Computed values

Al2CO (I-42d) / HSE06 / enthalpy of formation -1.3 eV/atom
monoclinic Ba<sub>4</sub>Hg<sub>2</sub>BiAsSb<sub>2</sub> (No. 6) / GGA-PBEsol / enthalpy of formation -0.8 eV/atom
hexagonal Mg<sub>3</sub>RuGa<sub>3</sub>Ge<sub>2</sub> (No. 189) / HSE06 / enthalpy of formation -0.2 eV/atom
monoclinic MgPb<sub>4</sub>TeS<sub>3</sub>Se (No. 8) / r²SCAN / enthalpy of formation -0.8 eV/atom
rhombohedral Ta<sub>2</sub>PtTi<sub>3</sub> (No. 166) / PET-OMat-S (machine-learned potential) / enthalpy of formation -0.3 eV/atom
cubic Sr<sub>2</sub>AlNbO<sub>6</sub> (No. 225) / HSE06 / enthalpy of formation -3.2 eV/atom
tetragonal BaAu<sub>2</sub>Ga<sub>2</sub> (No. 139) / mBEEF / enthalpy of formation -0.7 eV/atom
hexagonal InCu<sub>3</sub> (No. 187) / GGA-PBEsol / enthalpy of formation 0.2 eV/atom
Cd4SSe2Te (R3m) / LDA / enthalpy of formation -0.5 eV/atom
AlPd2Cu (Fm-3m) / r2SCAN+rVV10 / enthalpy of formation -0.6 eV/atom
rhombohedral Pb<sub>3</sub>HgTe<sub>4</sub> (No. 160) / AM05 (remark: doubtful: it includes the strain energy of another functional's geometry) / enthalpy of formation -0.2 eV/atom
BaAs2O4 (R-3m) / r2SCAN+D4 / enthalpy of formation -1.6 eV/atom
Ru4RhAl5 (P4/m) / PET-OMAD-S (machine-learned potential) / enthalpy of formation -0.7 eV/atom
rhombohedral SrIrGe<sub>2</sub> (No. 166) / OFR2 / enthalpy of formation -0.6 eV/atom
tetragonal Sr<sub>3</sub>In<sub>2</sub>O<sub>5</sub>Se (No. 123) / revTPSS (remark: doubtful: it includes the strain energy of another functional's geometry) / enthalpy of formation -2.1 eV/atom
monoclinic CaAgInSe<sub>3</sub> (No. 8) / HSE06 / enthalpy of formation -1.0 eV/atom
hexagonal Sc<sub>2</sub>ZnAl<sub>3</sub> (No. 194) / r2SCAN+D3(BJ)-ATM+SOC / enthalpy of formation -0.5 eV/atom
tetragonal InGe<sub>2</sub>Sb (No. 122) / HSE06 / enthalpy of formation 0.1 eV/atom
cubic Zr<sub>3</sub>SnO (No. 221) / BLYP (remark: doubtful: it includes the strain energy of another functional's geometry) / enthalpy of formation -1.1 eV/atom
cubic ZrCuAuZn (No. 216) / r²SCAN / enthalpy of formation -0.4 eV/atom
tetragonal Zr<sub>2</sub>VSi<sub>2</sub> (No. 127) / GGA-PBEsol / enthalpy of formation -0.8 eV/atom
hexagonal MgCuLa (No. 189) / optB86b-vdW / enthalpy of formation 0.0 eV/atom
trigonal BaTiTa<sub>2</sub>O<sub>8</sub> (No. 164) / HSE06 / enthalpy of formation -3.0 eV/atom
orthorhombic BaCu<sub>2</sub>O<sub>3</sub> (No. 65) / MACE-MPA-0 (machine-learned potential) / enthalpy of formation -1.4 eV/atom